First-principles data

Mn$_{3}$CoB$_{4}$ (Pm) was studied in r²SCAN, where its incompressibility equals 260 GPa.
Within r²SCAN, SrAg2S2 (P-3m1) is found to have an incompressibility of 61 GPa.
Within r2SCAN+rVV10, HoBr3 (C2/m) is found to have an incompressibility of 13 GPa.
Within r2SCAN+rVV10, HgBiAs (P3m1) is found to have an incompressibility of 30 GPa.
Within r²SCAN, Co$_{3}$Ni (P6$_{3}$/mmc) is found to have an incompressibility of 228 GPa.
Within r²SCAN, CaAcZn2 (Fm-3m) is found to have an incompressibility of 41 GPa.
MnCo$_{5}$ (Cmmm) was studied in r²SCAN, where its incompressibility equals 185 GPa.
Within r2SCAN+rVV10, Na$_{2}$CuAs (Cmcm) is found to have an incompressibility of 36 GPa.
Zr3CuN (Cmcm) was studied in r²SCAN, where its incompressibility equals 153 GPa.
Within r²SCAN, CaScSb (P4/nmm) is found to have an incompressibility of 52 GPa.
Zr$_{2}$Mn$_{3}$Ni (P6$_{3}$/mmc) was studied in r²SCAN, where its incompressibility equals 108 GPa.
Within r²SCAN, La$_{4}$Ni$_{3}$Zn (Pmm2) is found to have an incompressibility of 50 GPa.
Within r²SCAN, Sc2CoIn (P4/mmm) is found to have an incompressibility of 85 GPa.
Within r²SCAN, Bi$_{2}$FeGaO$_{6}$ (R3) is found to have an incompressibility of 110 GPa.
La$_{2}$FeGa$_{10}$ (I4/mmm) was studied in r²SCAN, where its incompressibility equals 78 GPa.
Within r²SCAN, HfMoN (P4/nmm) is found to have an incompressibility of 268 GPa.
Within r²SCAN, La5Ag3 (P4/mmm) is found to have an incompressibility of 38 GPa.
TaNbC2 (R-3m) was studied in r²SCAN, where its incompressibility equals 325 GPa.
Within r²SCAN, Ti$_{7}$W$_{6}$O$_{30}$ (P3) is found to have an incompressibility of 91 GPa.
Within r²SCAN, wurtz-stannite Ag$_{2}$CdSiS$_{4}$ is found to have an incompressibility of 61 GPa.
In5As3S3 (Cm) was studied in r2SCAN+rVV10, where its incompressibility equals 39 GPa.
Ti$_{4}$BN$_{2}$ (Cmcm) was studied in r²SCAN, where its incompressibility equals 232 GPa.
Within r2SCAN+rVV10, LiYAsH (P4/nmm) is found to have an incompressibility of 71 GPa.
Within r²SCAN, AgZnGaTe3 (C2221) is found to have an incompressibility of 47 GPa.
PbAl$_{2}$O(BO$_{3}$)$_{2}$ (R32) was studied in r²SCAN, where its incompressibility equals 100 GPa.
Within r²SCAN, Bi5Cu2O12 (C2/m) is found to have an incompressibility of 134 GPa.
VSn$_{2}$ (Fddd) was studied in r²SCAN, where its incompressibility equals 68 GPa.
FeZrSbO6 (P42nm) was studied in r2SCAN+U, where its incompressibility equals 206 GPa.
Within r2SCAN+U, PbNiF$_{6}$ (R$\bar{3}$) is found to have an incompressibility of 32 GPa.
Within r2SCAN+rVV10, Cs$_{5}$AsS$_{4}$F$_{2}$ (Amm2) is found to have an incompressibility of 14 GPa.
Within r²SCAN, K$_{5}$Te$_{3}$ (I4/m) is found to have an incompressibility of 17 GPa.
Hg$_{2}$CdTe$_{2}$S (Imm2) was studied in r2SCAN+rVV10, where its incompressibility equals 48 GPa.